| compound | symmetry | system | theory | result |
|---|---|---|---|---|
| RhLiKF₆ | No. 149 | (112̄0) surface, slab thickness = 7.8 Å | DFT (r2SCAN) | ionization energy 7.18 eV |
| Ta2Nb3Ni | R-3m | - | DFT (r2SCAN) | calculated band gap 0.00 eV |